- zinc-blende SiGe (F-43m), P on Ge's site next to interstitial F, an ordered alloy, charge 0, C3v symmetry, atom: the defect's F, with 1 Si as neighbours: r²SCAN ωE (stiffest axis, all other atoms clamped) 413 cm^-1, single-atom vibrational frequency along the axis of intermediate stiffness with all other atoms frozen 255 cm^-1, single-atom vibrational frequency in the softest direction with all other atoms frozen 254 cm^-1
- hexagonal boron nitride, Be_B-N_B complex, at the measured lattice, charge +1, Cs symmetry, atom: the defect's N, with 3 N as neighbours: RPBE ωE (stiffest axis, all other atoms clamped) 1160 cm^-1
- diamond cubic silicon, point defect Mg_i, charge +1, Td symmetry, atom: the defect's Mg, with 10 Si as neighbours: RPBE at r²SCAN's lattice (remark: may depend on the cell's size and k-points) ωE (stiffest axis, all other atoms clamped) 315 cm^-1
- diamond-cubic Ge (Fd-3m), C on Ge's site next to P on Ge's site, at the measured lattice, charge -1, C3v symmetry, atom: the defect's C, with 3 Ge as neighbours: r²SCAN ωE (stiffest axis, all other atoms clamped) 656 cm^-1, single-atom vibrational frequency along the axis of intermediate stiffness with all other atoms frozen 655 cm^-1, single-atom vibrational frequency in the softest direction with all other atoms frozen 207 cm^-1
- wurtzite aluminum nitride, Si_Al-N_i complex, charge 0, Cs symmetry, atom: the defect's N, with 1 N, 1 Si and 3 Al as neighbours: r²SCAN ωE (stiffest axis, all other atoms clamped) 1030 cm^-1, single-atom vibrational frequency along the axis of intermediate stiffness with all other atoms frozen 671 cm^-1, single-atom vibrational frequency in the softest direction with all other atoms frozen 327 cm^-1
- wurtzite ZnO (P63mc), N on O's site next to a vacancy of O, charge +1, Cs symmetry, atom: the defect's N, with 4 Zn as neighbours: r²SCAN ωE (stiffest axis, all other atoms clamped) 666 cm^-1, single-atom vibrational frequency along the axis of intermediate stiffness with all other atoms frozen 565 cm^-1, single-atom vibrational frequency in the softest direction with all other atoms frozen 539 cm^-1
- C (Fd-3m), N on C's site next to O on C's site, charge -1, Cs symmetry, atom: the defect's N, with 3 C as neighbours: HSE06 at r²SCAN's lattice ωE (stiffest axis, all other atoms clamped) 1045 cm^-1
- 4H-silicon carbide (P63mc, hexagonal), C_Si-Cl_C complex, 4H polytype, charge 0, Cs symmetry, atom: the defect's C, with 3 C as neighbours: PBEsol at r²SCAN's lattice ωE (stiffest axis, all other atoms clamped) 788 cm^-1
- hexagonal gallium nitride, B_Ga-O_N complex, charge +1, Cs symmetry, atom: the defect's B, with 3 N as neighbours: r²SCAN ωE (stiffest axis, all other atoms clamped) 810 cm^-1, single-atom vibrational frequency along the axis of intermediate stiffness with all other atoms frozen 791 cm^-1, single-atom vibrational frequency in the softest direction with all other atoms frozen 622 cm^-1
- cubic scandium oxide (Ia-3, cubic), Al_Sc-F_O complex, charge 0, C1 symmetry, atom: the defect's Al, with 5 O and 1 F as neighbours: PBEsol at r²SCAN's lattice ωE (stiffest axis, all other atoms clamped) 412 cm^-1
- rhombohedral perovskite lanthanum aluminate, N_O-Si_Al complex, charge +1, C1 symmetry, atom: the defect's N, with 1 Si, 1 Al and 3 La as neighbours: PBEsol at r²SCAN's lattice ωE (stiffest axis, all other atoms clamped) 647 cm^-1
- zircon-type hafnium silicate, V_O-H_i complex, charge -2, C1 symmetry, atom: the defect's H, with 2 Hf, 1 Si and 1 O as neighbours: r²SCAN ωE (stiffest axis, all other atoms clamped) 1715 cm^-1, single-atom vibrational frequency along the axis of intermediate stiffness with all other atoms frozen 1056 cm^-1, single-atom vibrational frequency in the softest direction with all other atoms frozen 911 cm^-1
- monoclinic HfO2 (P21/c), S on O's site next to Y on Hf's site, charge +3, at a 3-fold site of O, C1 symmetry, atom: the defect's S, with 3 O, 3 Hf and 1 Y as neighbours: RPBE at r²SCAN's lattice (remark: the structure may be metastable in r2SCAN; may depend on the cell's size and k-points) ωE (stiffest axis, all other atoms clamped) 469 cm^-1
- zinc-blende ZnTe, V_Zn-H_i complex, charge -1, C3v symmetry, atom: the defect's H, with 1 Te as neighbours: r²SCAN ωE (stiffest axis, all other atoms clamped) 2005 cm^-1, single-atom vibrational frequency along the axis of intermediate stiffness with all other atoms frozen 380 cm^-1, single-atom vibrational frequency in the softest direction with all other atoms frozen 379 cm^-1
- alpha-SnO (P4/nmm), interstitial H next to interstitial H, charge 0, C4v symmetry, atom: the other of the defect's two H, with 1 H as neighbours: r²SCAN ωE (stiffest axis, all other atoms clamped) 3010 cm^-1, single-atom vibrational frequency along the axis of intermediate stiffness with all other atoms frozen 459 cm^-1, single-atom vibrational frequency in the softest direction with all other atoms frozen 436 cm^-1
- cubic yttrium oxide (Ia-3, cubic), Al_Y-Ca_Y complex, charge -1, C1 symmetry, atom: the defect's Al, with 4 O as neighbours: HSE06 at r²SCAN's lattice ωE (stiffest axis, all other atoms clamped) 441 cm^-1
- beta-gallium oxide (C2/m, monoclinic), Li_Ga-N_O complex, charge +1, at a 3-fold site of O and a 4-fold site of Ga, C1 symmetry, atom: the defect's N, with 1 O, 1 Ga and 1 Li as neighbours: r²SCAN ωE (stiffest axis, all other atoms clamped) 994 cm^-1, single-atom vibrational frequency along the axis of intermediate stiffness with all other atoms frozen 357 cm^-1, single-atom vibrational frequency in the softest direction with all other atoms frozen 253 cm^-1
- monoclinic zirconia (P21/c, monoclinic), Al_Zr-C_O complex, charge +2, at a 3-fold site of O, C1 symmetry, atom: the defect's Al, with 4 O and 1 C as neighbours: r²SCAN ωE (stiffest axis, all other atoms clamped) 547 cm^-1, single-atom vibrational frequency along the axis of intermediate stiffness with all other atoms frozen 439 cm^-1, single-atom vibrational frequency in the softest direction with all other atoms frozen 389 cm^-1
- rutile SnO2 (P42/mnm), C on O's site, charge -1, C2v symmetry, atom: the defect's C, with 3 Sn as neighbours: r²SCAN ωE (stiffest axis, all other atoms clamped) 877 cm^-1, single-atom vibrational frequency along the axis of intermediate stiffness with all other atoms frozen 695 cm^-1, single-atom vibrational frequency in the softest direction with all other atoms frozen 324 cm^-1
- zinc-blende indium phosphide (F-43m, cubic), B_In-H_i complex, charge -1, C3v symmetry, atom: the defect's B, with 1 H and 3 P as neighbours: r²SCAN (remark: the defect has a further local mode, which wasn't calculated) ωE (stiffest axis, all other atoms clamped) 765 cm^-1, single-atom vibrational frequency along the axis of intermediate stiffness with all other atoms frozen 499 cm^-1, single-atom vibrational frequency in the softest direction with all other atoms frozen 499 cm^-1
- zinc-blende GaP (F-43m), O on P's site next to a vacancy of Ga, charge 0, C3v symmetry, atom: the defect's O, with 3 Ga as neighbours: r²SCAN ωE (stiffest axis, all other atoms clamped) 425 cm^-1, single-atom vibrational frequency along the axis of intermediate stiffness with all other atoms frozen 424 cm^-1, single-atom vibrational frequency in the softest direction with all other atoms frozen 269 cm^-1
- sinoite (disilicon dinitride oxide), Al_Si-Al_Si complex, charge 0, C1 symmetry, atom: the defect's Al, with 1 O and 3 N as neighbours: r²SCAN (remark: a nearby empty level may soften the modes too much) ωE (stiffest axis, all other atoms clamped) 587 cm^-1, single-atom vibrational frequency along the axis of intermediate stiffness with all other atoms frozen 492 cm^-1, single-atom vibrational frequency in the softest direction with all other atoms frozen 441 cm^-1